DFT results

PBEsol run on VCuCl2F (space group P2/m) finished: average of the 4 shortest interatomic distances from the Cl site = 2.417 angstrom